Simulation summary

- HfMnTlS$_{3}$ (Cmcm, no. 63): r2SCAN calculated band gap with SOC 0.00 eV
- Ta5Ru6Al (Immm): r2SCAN electric field gradient V$_{zz}$ at Al -0.60 ×10²¹ V/m², electric field gradient asymmetry η at the aluminum nucleus 0.31, modulus of the aluminum nuclear quadrupole coupling e²Qq/h 2.12 MHz, highest Al NQR frequency 0.623 MHz